orthorhombic VSi (vanadium silicide) (Cmmm, no. 65) (in the unit cell of TiSi) was studied in DFT-PBE (remark: without LO-TO splitting), where its maximum zone-center phonon frequency (no LO-TO splitting) equals 323 cm-1.
Within MACE-MPA-0 (machine-learned potential), hexagonal ZrNbN$_2$ (zirconium niobium nitride) (P-6m2, no. 187) (under biaxial strain of -0.5% in the (0001) plane) is found to have a strain-induced change in total energy of 0.993 meV per atom and a mean biaxial stress (tension positive) of -2.801 GPa.
Within DFT-PBE, ScInAl2N4 (Pm) (remark: doubtful) is found to have a harmonic mean of the directional hole effective masses of 2.363 m_e.
rhombohedral MgZnO$_2$ (magnesium zinc oxide) (R-3m, no. 166) was studied in DFT-PBEsol, where its energy per atom referenced to the Fmm2 structure equals -17.59 meV per atom.